DFT results

F at the Σ7 (321)[-111] symmetric tilt grain boundary in fcc Cu, 1.05 solute atoms per nm² by DFT-PBEsol (remark: the same calculation in r2SCAN missed its lab check) => segregation energy at the most stable site, relative to the most stable site in bulk Cu (negative = bound) -1.00 eV
Ru diffusion along the coincidence interface of Cu(111) with Ru(0001), matched at 13:12 surface cells, rotated by 16.1°, Ru strained by -2.7% and -2.7% by DFT (r2SCAN) (remark: this method missed its lab check; an idealized interface) => ΔE_seg (reference: most stable solute site in bulk Cu, negative = segregation favored) -0.41 eV
Co diffusion along the coincidence interface of Cu(111) with N-terminated wurtzite AlN(000-1), matched at 13:9 surface cells, rotated by 13.9°, AlN strained by -2.2% and -2.2% by RPBE (remark: the same calculation in r2SCAN missed its lab check; an idealized interface; the cell's two interfaces act on each other across the thin layer) => ΔE_seg (reference: most stable solute site in bulk Cu, negative = segregation favored) -0.05 eV